Calculated properties

| compound | case | theory | remark | result |
|---|---|---|---|---|
| AlN(0001), with three F for every four top Al atoms | C atom (in C2H6In; bonded to 3 H and In) of reacted InMe3 (split into C2H6In (on Al and F) and CH3 (on Al)), coverage 1.00 per nm² | r2SCAN ΔSCF on r2SCAN+rVV10 geometries | not checked against measurements; the slab has an unscreened polarization field; other products may be lower | C 1s binding energy shift with respect to C bound to 3 H and one In in gaseous trimethylindium 0.76 eV; initial-state part of the C 1s shift relative to C bonded to 3 H and In in gaseous InMe3 1.66 eV; relaxation contribution to the C 1s BE shift relative to C bonded to 3 H and In in the free InMe3 molecule -0.90 eV |
| uncovered (110) face of copper | C atom (in C6H5CoO; bonded to O and Co, and to 2 Cu of the surface) of the adsorbed product of the step CoCp(CO)2 → Co(C5H5)(CO)* + CO*, coverage 0.93 per nm² | RPBE ΔSCF on r2SCAN+rVV10 geometries | not checked against measurements; the product may have lower forms | C 1s CLS (ref. C bonded to O and Co in gaseous Co(C5H5)(CO)2, work function of the adsorbate-free surface added) -2.71 eV |
| F-covered α-cristobalite SiO2(101) (F coverage = 4.9 nm⁻²) | C atom (bonded to 3 H and C; C-C 1.52 Å) of intact adsorbed Hf(NEtMe)4, coverage 0.61 per nm² | r2SCAN ΔSCF on r2SCAN+rVV10 geometries | not checked against measurements | C 1s core-level shift vs. C bound to 3 H and another C in gas-phase TEMAH 0.96 eV; initial-state effect on the C 1s BE shift relative to the C atom bonded to 3 H and C in Hf(NEtMe)4 vapor 1.72 eV; final-state (screening) contribution to the C 1s core-level shift relative to C bonded to 3 H and C in gaseous Hf(NEtMe)4 -0.76 eV |
| clean (11-20) surface of the 4H polytype of SiC | C atom (in C2H3O2; bonded to 2 O and C, and to C of the surface) of reacted acetic acid (split into C2H3O2 (on C and Si) and H (on C)), coverage 0.93 per nm² | HSE06 ΔSCF on r2SCAN+rVV10 geometries | not checked against measurements; other products may be lower | BE(C 1s) − BE(C 1s, C bonded to 2 O and C in AcOH gas) -1.95 eV |
| O(2×2)/Ru(0001) surface with hcp-site O at 1/4 ML coverage | C atom (bonded to 3 H and C; C-C 1.53 Å) of intact adsorbed ZnEt2, coverage 0.57 per nm² | RPBE ΔSCF on r2SCAN+rVV10 geometries | not checked against measurements; at best metastable, as a reacted form is lower | C 1s CLS (reference: C bonded to 3 H and C in gas-phase Et2Zn, work function φ of the adsorbate-free surface added) -1.14 eV |
| SiO2 on the polar faces of 4H-SiC | C atom (bonded to 1 C at 1.52 Å and 3 Si at 1.97 to 1.98 Å; 1.6 Å from the defect's centre; 5.9 Å into the 4H-SiC from the interface at the C face (000-1) of 4H-SiC) at a Si vacancy (charge +2; 6.4 Å into the 4H-SiC from the interface at the C face (000-1) of 4H-SiC) in a stack | r2SCAN ΔSCF on HSE06 geometries | atoms' shifts narrowly missed their lab check; one small model of the interface; atoms move off their sites | change in the same atom's C 1s binding energy on introducing the defect 1.80 eV |
| bare Si(100) p(2×2) surface with tilted dimers | C atom (bonded to 3 H and N; one of 4 alike) of intact adsorbed Hf(NEtMe)4, coverage 0.42 per nm² | PBEsol ΔSCF on r2SCAN+rVV10 geometries | not checked against measurements | C 1s binding-energy shift relative to gas-phase Hf(NEtMe)4 (C bonded to 3 H and N), averaged over 4 atoms of this kind 0.08 eV |
| aminated m-HfO2(001) with 3.8 bridging NH2/nm² and 3.8 bridging OH/nm² | C atom (bonded to 3 H and C) of intact adsorbed EtOH, coverage 0.95 per nm² | r2SCAN ΔSCF on r2SCAN+rVV10 geometries | not checked against measurements; the surface is metastable, as it has a lower form | ΔEB(C 1s) vs. CH3CH2OH(g) (C atom bonded to 3 H atoms and to C) -0.27 eV; initial-state part of the C 1s shift (relative to C bonded to 3 H and C in gaseous EtOH) 0.80 eV; final-state (screening) part of the C 1s shift (relative to C bonded to 3 H and C in gaseous EtOH) -1.07 eV |